Q: What does r2SCAN on r2SCAN+rVV10 geometries give for a surface Cu atom (bonded to 7 Cu, and to Cl and Mo of the adsorbate; level with the adsorbate-free surface's top heavy atom) beside the adsorbed product of the step MoO2Cl2 → MoO2Cl* + Cl* on bare Cu(110) slab (at a coverage of 0.93/nm²) (remark: not fully relaxed in its magnetic state; the product may have lower forms)?
A: The Bader charge on Cu in the ground state is 0.09 e and the final-state Bader charge of Cu, including the core-hole charge is 0.57 e.